Simulation summary

[r2SCAN meta-GGA] Ta3Y–a-Al2O3 interface (remark: a learned potential made the glass): workfunction of the detached gate metal = 2.873 eV, work of separation W_sep without relaxation = 2.932 J m-2
[r2SCAN+rVV10 with HSE06 band edges] Cmcm SrSn(010) on P63/mmc Sc2O2S(0001) (remark: this method failed a lab check: a barrier's change between two metals on one substrate): n-SBH = 0.34 eV, p-SBH = 2.90 eV
[r2SCAN+rVV10 with HSE06 band edges] R-3m Pt3Te4(0001)/P4/nmm LaCuOS(001) Schottky contact (remark: this method failed a lab check: a barrier's change between two metals on one substrate): n-SBH = 2.26 eV, p-SBH = 0.59 eV
[r2SCAN meta-GGA] In in place of Si at the interface of TiSi(001) on Si(111), 1.95×10¹⁴ per cm² (remark: a nearly equal site gives another shift; an idealized interface; this method failed its lab check): n-SBH shift relative to the undoped interface = 0.29 eV